First-principles data

DFT-HSE06 gives an interstitial vanadium atom paired with a substitutional gold dopant in elemental silicon (Si) (charge 0, spin 1, about C3v symmetry, nucleus: Si with 4 Si at 2.32 to 2.42 Å and 1 V at 2.51 Å, 2.51 Å from the atom with the most spin, mean of 3 alike) a ∫(ρ↑ − ρ↓) dV over the atom's Voronoi cell of 0.020 electrons, a net s-electron spin within the atom's projector augmented-wave sphere of -0.008 electrons, an atomic p spin population ρp (PAW sphere) of -0.017 electrons and a d-orbital spin population in the atom's PAW sphere of 0.011 electrons.
PBEsol on HSE06 geometries gives F on O's site next to La on Hf's site in monoclinic HfO2 (P21/c) (charge -1, spin 1/2, on the O site with 3 Hf at a mean 2.08 Å, about C1 symmetry, nucleus: Hf with 7 O at 2.05 to 2.23 Å, 3.54 Å from the atom with the most spin) (remark: hardly checked against measurements for such a metal; this charge is never the stable one; the orbital term is left out, and may be large; the isotropic part lacks core polarization) a ¹⁷⁷Hf isotropic hyperfine parameter a_iso of 12.2 MHz and a dipolar ¹⁷⁷Hf hyperfine coupling constant T (A∥ = a_iso + 2T) of -0.38 MHz.
DFT-r2SCAN predicts that an O atom (bonded to 3 In and 1 Zn; 2.84 Å from the defect) at an O vacancy holding one H (charge +1; as H on metal; the missing O was bonded to 1 In, 1 Ga and 1 Zn; nearest metals Ga at 1.7 Å, Zn at 1.8 Å, In at 2.3 Å, Zn at 3.4 Å and In at 3.5 Å) in amorphous In-Ga-Zn-O (In:Ga:Zn = 5:1:3) (remark: not checked against measurements; a learned potential made the glass; without the cell's charged background, about 0.2 eV higher per unit of positive charge; with the core hole its sign may differ) has an initial-state contribution to the O 1s binding energy shift from the average over O atoms in the defect-free film of 0.19 eV and an initial-state O 1s core-level shift (CLS) from the same atom's binding energy in the pristine structure of 0.17 eV.
r2SCAN-D4/SMD//B3LYP-D4 predicts that the splitting of Zn(OH)(H2O)2-OSn(OH)3 at the Zn-O linkage by aqueous HF etchant (cluster model for IGZO, ITO and other In, Ga, Zn or Sn oxides) (3 additional explicit waters, etchant concentration 1 mol/L, via initial coordination of the entering group to the metal) (remark: this method missed its lab check; the change with temperature is unreliable; the metal has fewer neighbors than in many solids, so may react far more easily than its film; the metal may hold too few waters; ωB97M-V's barriers on metals are below measured ones; forms with a further bridge, which can be much lower, were left out) has a per-bond log10 TST rate (rate in s⁻¹) for 1 M etchant at T = 80 °C of 6.5.
DFT-r2SCAN predicts that vacancy-mediated cadmium diffusion in cubic columbium carbide (NbC) (Fm-3m) (substitutional on the C site, paired with a C vacancy, chemical potentials limited by the elemental phases or spontaneous vacancy formation, competing compounds neglected) (remark: this method missed its lab check; diffusion in real samples may be far faster) has a diffusion activation energy at the equilibrium vacancy concentration under Nb-rich conditions of 2.97 eV and a diffusion activation energy at the equilibrium vacancy concentration under C-rich conditions of 3.03 eV.
harmonic transition-state theory on optB88-vdW//rev-vdW-DF2 gives HI(a) → H(a) + I(a) on the Mo(110) surface predosed with fluorine to a coverage of 10.7 atoms/nm² (1.12 nm² of surface per periodic cell) (remark: the same calculation in rev-vdW-DF2 missed its lab check on clean surfaces' barriers; the layer has a lower arrangement that the search missed; the layer rearranges into a higher form than its reference, and a lower one may exist; any barrier to entering the layer is left out; the saddle is mainly another motion than the bond's breaking) a decadic logarithm of the reactive sticking coefficient at 300 °C in the absence of blocking by the layer of 0.0.
LC-ωPBE-D3(BJ)/SMD//B3LYP-D4 predicts that Ge–Si bond cleavage in Ge(OH)F2-SiH3 (a cluster model of SiGe) by OH⁻ in aqueous solution (explicit solvation by 3 further H2O, 1 mol dm⁻³ etchant, by an associative mechanism) (remark: this method missed its lab check; the change with temperature is unreliable; ωB97M-V's barriers for Ge and SiGe are far above those from measured etch rates) has a per-bond log10 TST rate (rate in s⁻¹) for 1 M etchant at T = 80 °C of -10.6.
ωB97M-V/SMD//B3LYP-D4 with 12 explicit outer waters gives the [Ag(C2H7NO)2]⁺ cation in water (T-shaped, singlet, ligand bound by 1 alcohol OH and 2 amine N, protonated at alcohol O and coordinated alcohol O; ligand, in any protonation state: ethanolamine) a net IAO charge on the outer-sphere waters of 0.03 e.
DFT-HSE06 gives a substitutional fluorine impurity (F_O) in an amorphous oxide of In and Zn in the atomic ratio 2:1 (remark: a learned potential made the glass; not checked against measurements; a lower hop is often missed; one hop doesn't show how mobile it is; the sites that gave a value needn't be typical) a site-to-site standard deviation of the lowest single-hop migration barrier of F in charge state +1 of 0.31 eV.
r2SCAN+rVV10 gives a single Ir adatom at a close-packed step of Pt(100) (remark: the adatom is metastable, as it's lower once it enters or rearranges the surface; functionals disagree on its spin) an E_step − E_terrace (adatom at the lower step edge) of -0.248 eV.
ωB97X-D3(BJ) predicts that the product complex of the gas-phase ligand exchange MoCp2Cl2 + BH3 → MoHCp2Cl + BH2Cl (singlet) has a S_rel (298 K, 1 bar, separated reactants as zero) of -158.5 J/(mol K), a r(Cl–B) for the extra bond linking the two reactants of 2.01 Å, a Mayer bond order for the additional inter-reactant Cl-B bond of 0.66 and a q_Hirshfeld (first reactant fragment) of 0.27 e.
r2SCAN+rVV10 predicts that ferroelectric orthorhombic (Pca2_1) Hf0.5Zr0.5O2 with 1.56% uncompensated oxygen vacancies (per O site) ((111) film, -2% biaxial strain, one Hf16Zr16O63 SQS, lowest-barrier unconstrained switching path found, 32 f.u.) has a VTS per cation of 32.83 Å^3 and a computed band-gap energy (at the transition state) of 1.93 eV.
DFT-r2SCAN gives ruthenium solute at the Σ7 CSL symmetric tilt boundary (321)[-111] in fcc rhodium (Γ = 1/0.81 atoms/nm²) (remark: not checked against measurements; the host has moments that may be an artifact) a FS segregation energy with the solute in its most stable site on either fracture surface, substitutional site in bulk Rh as zero (negative = bound) of -0.07 eV.
transition-state theory with Eckart tunneling on ωB97M-V//ωB97X-D3(BJ) predicts that the gas-phase protolysis HfCl3F + HCl → HfCl4 + HF (remark: this method missed its lab check on rates) has a log₁₀ reaction probability per collision (100 °C, high-pressure limit) of -7.5, a log₁₀ reaction probability per collision (200 °C, high-pressure limit) of -6.8, a log₁₀ reaction probability per collision (300 °C, high-pressure limit) of -6.3 and a log₁₀ reaction probability per collision (400 °C, high-pressure limit) of -5.9.
LDA on r2SCAN+rVV10 geometries predicts that a shorted capacitor of wurtzite Al0.67Sc0.33N (0001) between Pd(110) electrodes (8 cation planes thick, ordered alloy with zigzag chains of the rarer cation, fcc Pd strained to fit the film, abrupt single-domain model) (remark: the same calculation in HSE06 missed its lab check; the electrode is strained by up to 5.6%; an electrode reconstructed) has an electron Schottky barrier height with polarization pointing away from the interface of 1.83 eV, a Schottky barrier for electrons ΦBn (P toward the contact) of 1.12 eV, a hole barrier Φh at the interface with negative bound polarization charge of 0.67 eV and a Φp (P pointing toward the interface) of 1.38 eV.
LAK on r2SCAN geometries gives an H atom (neighbours Zn at 1.66 Å (which has 2 O), In at 1.79 Å (5 O); nearest O at 2.62 and 2.64 Å) at an O vacancy with one H 3.0 Å away (charge 0; as H on metal; the missing O was bonded to 2 In and 2 Zn; the metals nearest to the vacant site are In at 1.8 Å, Zn at 2.1 Å, Zn at 2.1 Å, Zn at 2.5 Å and Zn at 3.4 Å) in amorphous In-Ga-Zn-O (In:Ga:Zn = 2:1:3) (remark: a learned potential made the glass; the structure isn't a minimum in HSE06; this form is never the stable one in HSE06) a s-channel spin population in the atom's projector augmented-wave sphere of 0.005 electrons.
r2SCAN+rVV10 gives the reaction N-SiH2Me* + NH3 → N-SiHMe(NH2)* + H2 (co-reactant's ligand exchange; following N-H* + SiH3Me → N-SiH2Me* + H2; the grafted Si is bonded to one NH of the surface) on (0001) surface of β-Si3N4 covered with NH2 (6.0 nm⁻²) and NH (6.0 nm⁻²) (calculated in a cell of 1.50 square nanometers) a computed HOMO–LUMO gap of the thin slab before reaction (including surface states) of 3.85 eV, a computed electronic gap of the thin slab model with its surface states in the TS structure of 3.88 eV and a computed band gap of the thin slab after the reaction step (surface states included, any gas-phase product removed) of 3.84 eV.
HSE06 on r2SCAN geometries gives an O atom (bonded to 4 Zn; 3.15 Å from the defect) at interstitial H (charge +1; as a hydroxyl; nearest metals Ga at 2.3 Å, Zn at 2.6 Å, Zn at 2.6 Å, Ga at 3.1 Å and Zn at 3.1 Å) in amorphous Ga-Zn oxide (Ga:Zn = 2:1) (remark: such values missed their lab check; a learned potential made the glass; the sign means little, as η is near 1) a ¹⁷O quadrupole coupling C_Q (eQV_zz/h) of 1.94 MHz.
r2SCAN+rVV10 with HSE06 band edges gives antimony-site tin (Sn_{Sb}) in cubic Al4Sb3As (P-43m) (ordered phase of the alloy) (remark: not converged with the cell's size; such peaks were too low in GaN; this method missed its lab check on levels) an Eem (radiative e⁻ capture, initial charge 0) of 0.78 eV.
DFT-PBEsol gives a perovskite SrTiO3/SrSnO3 (110) superlattice (1 and 1 cation planes in alternation, σ = 0 cell, space group P21, pc a ≤ b, monodomain, clamped, 0 K) (remark: the same calculation in r2SCAN+rVV10 missed its lab check; omits the quantum motion that keeps real SrTiO3 non-polar) an out-of-plane dielectric constant between fields of ±1 MV/cm of 33.8, a dielectric polarisation induced along the layer normal by a 1 MV cm⁻¹ field of 2.90 μC/cm2 and a stored energy density U at 1 MV/cm along the stacking direction of 1.45 J/cm³.
HSE06 on r2SCAN geometries predicts that Ni substituting for Ge at an undissociated screw dislocation in cubic germanium (Ge) (Fd-3m) (Burgers vector 1/2⟨110⟩, line along ⟨110⟩, core structure: glide set, reconstructed with a double period, one defect per 16.1 Å of line) (remark: the same calculation in r2SCAN missed its lab check in Si; an electronic state is unsure) has a defect–dislocation binding energy for q = -1, positive for attraction of 1.09 eV and a defect–dislocation binding energy for q = 0, positive for attraction of 1.29 eV.
DFT-HSE06 predicts that C on N's site next to O on N's site in wurtzite AlN (P63mc) (charge -1, spin 1/2, about Cs symmetry, nucleus: O with 4 Al at 1.84 to 2.03 Å, part of the defect, 2.02 Å from the atom with the most spin) (remark: this charge is never the stable one) has an isotropic part of the ¹⁷O hyperfine tensor of -221 MHz, a uniaxial hyperfine constant b of the oxygen-17 nucleus (A∥ = a + 2b) of -10.2 MHz, a ¹⁷O CQ of -0.39 MHz, an asymmetry parameter η of 0.42, a ∫(ρ↑ − ρ↓) dV over the atom's Voronoi cell of 0.104 electrons and a net s-electron spin within the atom's projector augmented-wave sphere of 0.023 electrons.
rev-vdW-DF2//r2SCAN+rVV10 gives MeOH adsorbed on bare 4H-SiC(11-20) (coverage 0.93 per nm², reacted: split into CH3O (on Si) and H (on C), 1 O-H bond opened) (remark: the same calculation in r2SCAN+rVV10 missed its lab check; other products may be lower) an E_ads for reactive adsorption from the gas phase (negative if exothermic) of -3.29 eV.
DFT-r2SCAN gives InAs (F-43m) (under a constant hydrostatic pressure of 4 GPa, in tension along [111], other stresses relaxed, stress and strain counted from the hydrostatic state) a volumetric strain at a tensile strain of 1% of 0.5 %, a volumetric strain at a tensile strain of 2.5% of 1.1 %, a volumetric strain at a tensile strain of 5% of 2.4 %, a volumetric strain at a tensile strain of 7.5% of 3.6 %, a volumetric strain at a tensile strain of 10% of 5.0 % and a volumetric strain at a tensile strain of 12.5% of 6.5 %.